Simulation summary

1. monoclinic Ca₂AuGe₂ (calcium gold germanide) [C2/m, monoclinic]: r2SCAN cell volume per atom 22.7 Å^3/atom
2. orthorhombic intermetallic FePd₃Ag [Cmcm, orthorhombic]: HISS (remark: doubtful: it relaxed to a cell whose proportions differ from the given one's by over 8%) theoretical bandgap 0.00 eV
3. tetragonal intermetallic WIrCu [I4mm, tetragonal]: AM05 cell volume per atom 13.8 Å^3/atom
4. tetragonal intermetallic Co₃Ni₄ [I4/mmm, tetragonal], under 6 GPa: PBEsol net magnetization 1.02 μB per atom
5. rhombohedral ZnAl₂Se₄ (zinc aluminum selenide) [R3̄m, rhombohedral]: vdW-DF-C09 theoretical smallest valence-to-conduction band gap at the same k-point 1.266 eV; vs measured: ZnAl2Se4 (I-4): band gap = 3.68 eV (single crystal, 10 K, direct, from A exciton series limit, E||c, excitonic reflection spectra)
6. hexagonal K₂NbVS₄ (potassium niobium vanadium sulfide) [P6̄m2, hexagonal]: HSE06 (remark: doubtful: it includes the strain energy of another functional's geometry) formation energy -1.19 eV per atom
7. trigonal K₂AgF₃ (potassium silver fluoride) [P3̄m1, trigonal]: HSE06 m_e* 0.71 m_0
8. cubic Mg₂CdH₆ (magnesium cadmium hydride) [Fm3̄m, cubic], in the Mg₂FeH₆ lattice: LDA (VWN) theoretical bandgap 0.00 eV